Calculated properties

## reduced-density amorphous InGaZnO$_4$ (ρ = 5.24 g cm⁻³), O atom (bonded to 1 In and 2 Ga; 3.51 Å from the defect) at interstitial H (charge -1; as a hydroxyl; nearest metals Ga at 2.4 Å, Zn at 2.5 Å, Ga at 3.1 Å, Ga at 3.6 Å and Zn at 3.6 Å)
LAK on r2SCAN geometries results
remark: such values missed their lab check; a learned potential made the glass; it may ionize in a larger cell; metals trap two of the electrons, and in HSE06 such forms are almost never as stable as charge +1; includes a lasting rearrangement of the glass
¹⁷O quadrupole coupling constant (C_Q): 4.26 MHz